DFT results

Within DFT (r2SCAN), the bound Cl–vacancy pair, with the vacancy on the C site, in cubic HfC in Fm-3m (Cl coordinated by 6 Hf) is found to have a minimum Cl-Hf distance of 2.51 Å and an off-centre distance of chlorine from the closest ideal carbon site (vacated) of 0.00 Å.